Calculated properties

MACE-MPA-0 (machine-learned potential) run on BaPbO2 (R-3m) (remark: without LO-TO splitting) finished: highest Γ-point phonon frequency = 487 1/cm
rigid-ion Morse (force field) run on Cu2ZnSiO4 (P-3m1) (remark: without LO-TO splitting) finished: highest Γ-point phonon frequency = 1098 1/cm
PET-OMat-S (machine-learned potential) run on CaZnTe2 (R-3m) (remark: without LO-TO splitting) finished: highest Γ-point phonon frequency = 184 1/cm
r2SCAN run on ordered Hf0.5Zr0.5O2 (P21/m), same cell size and shape as HfTiO4 (remark: without LO-TO splitting) finished: highest Γ-point phonon frequency = 913 1/cm
PBE run on ordered Hg0.5Zn0.5S0.75Se0.25 (Pm) (remark: without LO-TO splitting) finished: highest Γ-point phonon frequency = 294 1/cm
SevenNet-l3i5 (machine-learned potential) run on L10 AuAg (P4/mmm), (100) plane strained biaxially by +0.5% (remark: without LO-TO splitting) finished: highest Γ-point phonon frequency = 148 1/cm
r2SCAN+D4 run on Al3BAs4 (P-43m) (remark: without LO-TO splitting) finished: highest Γ-point phonon frequency = 527 1/cm
PBEsol run on ScTaO4 (Cmmm), (100) plane strained biaxially by -1% (remark: without LO-TO splitting) finished: highest Γ-point phonon frequency = 824 1/cm